GaAlBi2 in R3m, neutral Bi vacancy (next to 3 Al and 1 Ga), 28-atom cell
functional: HSE06
electronic DOS in a window of about ±0.4 eV centered on the Fermi energy: 0.316 states/eV per atom

LaPtGa2 in Cmcm, (100) surface, 8.7 Å film
functional: PBEsol
electronic DOS in a window of about ±0.2 eV centered on the Fermi energy: 0.687 states/eV per atom

Cd5Mg2STe6 in Cm, No. 8, V_Te^0 (site 1 of 6), 28-atom host supercell, chemical potentials taken from the elemental phases
functional: SG4
remark: doubtful: it includes the strain energy of another functional's geometry
formation energy E_f: 2.68 eV

SrCd6ZnAg3 in Amm2
functional: r2SCAN
electronic DOS in a window of about ±0.4 eV centered on the Fermi energy: 0.382 states/eV per atom
GH: 11.83 GPa
VRH Young's modulus: 33.31 GPa
formation energy referenced to the P-6m2 phases of SrCd6Zn4 and SrCd6Ag4: 1.362 meV per atom
Hill-averaged Poisson ratio: 0.408
longitudinal sound speed in the polycrystalline material: 3.109 km s⁻¹

La2Mn2CGe2 in C2/m, (010) surface, 10.2 Å film
functional: PBEsol
remark: doubtful
surface energy γ: 1.72 J/m2

AuCoIn2Sb2, (11-20)-cut slab, ~9 Å thick, indexed on the ordered crystal's axes, outermost In replaced by Ga
functional: HSE06
electronic DOS in a window of about ±0.2 eV centered on the Fermi energy: 0.351 states/eV per atom

AlMoN2 in P3m1, No. 156
functional: SevenNet-l3i5 (machine-learned potential)
ΔHf: -0.64 eV/atom

AlRh4TiZn2 in P4/mmm, No. 123, V_Ti^0, 32-atom host supercell, chemical potentials taken from the elemental phases
functional: HSE06
remark: doubtful: it includes the strain energy of another functional's geometry
formation energy E_f: 5.08 eV

barium manganese fluoride in Cmc21, No. 36
functional: PBEsol+DMFT
remark: not the ground state
largest screened d-shell local moment in the paramagnetic phase: 4.918 μB
largest instantaneous d-shell magnetic moment: 4.926 μB

O4Sr5 in I4/m, No. 87, Ba_Sr (5-fold site), site fraction 1/20
functional: PBEsol
substitution energy E_sub: 0.49 eV

Y2BiSbO8 in Cmmm, neutral Bi-on-Y antisite, 24-atom cell, from the pure elements
functional: HSE06
remark: doubtful: it includes the strain energy of another functional's geometry
formation energy E_f: 7.12 eV

CaHfN2 in R-3m, No. 166
functional: HSE06
remark: doubtful: it includes the strain energy of another functional's geometry
ΔHf: -1.72 eV/atom

Cd5S3SeTe in Imm2, No. 44, (0 1 0)-oriented surface, film 4.3 angstroms in thickness
functional: r2SCAN+D3(BJ)-ATM
E_vac − E_CBM: 3.59 eV

AlRuTaV in F-43m, No. 216
functional: r2SCAN
largest single-site spin moment (m_max): 2.322 μB

Hg4Se2Te3Zn in R3m, No. 160, (11-20)-oriented surface, film 6.6 angstroms in thickness
functional: HSE06
E_vac − E_CBM: 3.99 eV

Ga9YZr2 in P4/mmm, No. 123, V_Zr^0, 24-atom host supercell, chemical potentials taken from the elemental phases
functional: r2SCAN+SOC
remark: doubtful: it includes the strain energy of another functional's geometry
formation energy E_f: 2.16 eV

SbVO4 in I41md, neutral Sb vacancy, 24-atom cell
functional: PBEsol+U
total spin moment ms of the cell: 3 μB
largest single-site spin moment (m_max): 1.097 μB

NbTi in I4/mmm, No. 139, Ti_Nb^0 (site 2 of 2), 32-atom host supercell
functional: r2SCAN
avg. 1NN radial relaxation around the defect (+ outward, − inward): 0.066 Å
displacement d_max of the most displaced host atom: 0.137 Å

AgGaMg2Se4 in I-42m, No. 121, (1 0 0)-oriented surface, film 14.9 angstroms in thickness
functional: r2SCAN+rVV10
ionization potential (IP): 6.14 eV

Al10CuNi8Rh in I4/mmm, No. 139
functional: MACE-MPA-0 (machine-learned potential)
volume per atom: 12.3 Å³/atom

Cu4STe2 in P21/m, No. 11, V_Cu^0 (site 2 of 3), 28-atom host supercell, chemical potentials taken from the elemental phases
functional: HSE06
remark: doubtful: it includes the strain energy of another functional's geometry
formation energy E_f: 0.83 eV

tetragonal lead titanium oxide, H_O (1-fold site), site fraction 1/18
functional: OFR2
remark: doubtful: it includes the strain energy of another functional's geometry
substitution energy E_sub: 4.43 eV

Al2Cu3Pd4 in P-3m1, No. 164, (11-20)-oriented surface, film 8.4 angstroms in thickness
functional: HSE06
remark: doubtful: it includes the strain energy of another functional's geometry
surface energy γ: 1.52 J/m2

Pd3Ge in I4/mcm, Cu substituting for Pd (13-fold site), 1 in 24
functional: PET-OMat-S (machine-learned potential)
substitution energy E_sub: 0.48 eV

Au8Ni in I4/mmm, No. 139, (0 0 1)-oriented surface, film 8.0 angstroms in thickness
functional: r2SCAN
remark: doubtful: it includes the strain energy of another functional's geometry
surface energy γ: 1.10 J/m2

As2CsK2Rb3 in P3m1, No. 156, Sn_As (next to 1 Cs, 3 K and 7 Rb), site fraction 1/8
functional: r2SCAN
lattice constant a: 5.964 Å
unit-cell parameter c: 11.17 Å
⟨d⟩ from the doped site to its 11 NNs: 3.848 Å
relative change in volume per atom: 3.086 %

CsCl-type CaHg in Pm-3m, No. 221, (1 1 0)-oriented surface, film 15.8 angstroms in thickness
functional: CHGNet 0.3.0 (machine-learned potential)
surface energy γ: 0.33 J/m2

Au8AgZn6 in R-3, (0001) surface, 10.6 Å film
functional: r2SCAN
calculated energy band gap: 0.00 eV

AgCo3 in Pmmn, No. 59
functional: EAM (force field)
volume per atom: 12.8 Å³/atom

AsS2Sb2 in C2/m, No. 12, Pb_As, site fraction 1/6
functional: rVV10
substitution energy E_sub: 0.90 eV

Y2MnGa3 in P63/mmc
functional: HSE06
calculated energy band gap: 0.00 eV

Cl5Cs2IrO in Cmcm, No. 63, (0 0 1)-oriented surface, film 17.3 angstroms in thickness
functional: r2SCAN+D3(BJ)
remark: doubtful: it includes the strain energy of another functional's geometry
surface energy γ: 0.17 J/m2